Calculated properties

When monoclinic O6Sb2W (space group Pc) is calculated with a switching path (energies and Berry phases in r2SCAN), the intrinsic coercive field is 6.0 MV/cm.
We ran r2SCAN on monoclinic As2Cd3HgP3Sb3(10-3) surface (space group P21) (remark: perhaps lowered by a distortion) and found that its surface formation energy is 0.42 J m⁻².